First-principles data

Q: What does r²SCAN give for Al4AsBi6In3 (No. 160) (-0.8% uniaxial strain along [0001])?
A: The mean transverse strain is 0.181 %.

Task: estimate the HSE06+D3 result for C6H2Cl2O4 (No. 14).
Answer: calculated smallest direct gap 2.049 eV

Task: estimate the MS-B86bl result for AsCoPt (No. 216).
Answer: volume 15.0 Å³/atom

Task: estimate the MACE-MPA-0 (machine-learned potential) result for PbSbSc2 (No. 63).
Answer: bulk modulus 59 GPa

Task: estimate the TM result for Ir5MoV4 (No. 123).
Answer: density of states within about 0.2 eV of the Fermi level 1.001 states/eV per atom

Measurements on unstrained AgGaS2 (I-42d) find a band gap of 2.56 eV.
Task: estimate the SCAN+rVV10 result for chalcopyrite AgGaS2 (No. 122) (-1.6% biaxial strain in the (110) plane).
Answer: calculated band gap 1.49 eV

Task: estimate the MVS result for Hf4S8Te2V (No. 156).
Answer: magnetic moment 0.08 μB/atom

Experiment gives Fe0.25Ni0.75 (Pm-3m) a saturation moment per atom of 1.22 μB (single crystal, 300 K, atomically ordered, volume magnetization).
Q: What does r²SCAN give for FeNi3 (No. 139)?
A: The magnetic moment is 1.29 μB/atom.

Task: estimate the HSE result for Ge3Si (No. 11) (-1% biaxial strain in the (001) plane).
Answer: calculated band gap 0.49 eV

Q: What does r²SCAN give for CuInSbSe4 (No. 74) (on the lattice of CuInSbS4)?
A: The mean distance to the nearest neighbour is 2.381 Å and the mean distance from the Se site to its first shell of neighbours is 2.276 Å.

Task: estimate the MACE-MPA-0 (machine-learned potential) result for Co3Ni3PtRu (No. 69) (remark: without LO-TO splitting).
Answer: highest zone-center phonon 246 cm-1

Task: estimate the PET-OMat-S (machine-learned potential) result for Au3InSn3 (R-3).
Answer: volume 25.9 Å³/atom

Q: What does r²SCAN give for BaPtCdGa2 (I-4m2) (-2.25% uniaxial strain along [110], other dimensions held)?
A: The density of states within about 0.2 eV of the Fermi level is 0.622 states/eV per atom, the energy relative to the unstrained cell is 3.136 meV/atom and the uniaxial stress, positive in tension is -1.990 GPa.

Q: What does r2SCAN+rVV10 give for skutterudite EuRu4Sb12?
A: The volume is 23.8 Å³/atom.

Task: estimate the r²SCAN result for C3Sc2Ti (No. 164).
Answer: volume 11.9 Å³/atom

Task: estimate the GGA-PBEsol result for CdO4Te (No. 31).
Answer: density 5.736 g/cm³, mean distance to the nearest neighbour 1.904 Å, lattice constant a 6.480 Å, lattice constant b 5.222 Å, lattice constant c 5.202 Å and mean distance from the Te site to its 4 nearest neighbours 1.843 Å